Computed values

PbTaNbO6 (P-1), P-1 order with 67% unlike pairs; SevenNet-l3i5 (machine-learned potential); formation energy -2.40 eV/atom
MnReB$_{8}$ (P2/m, #10); r2SCAN; formation energy -0.15 eV/atom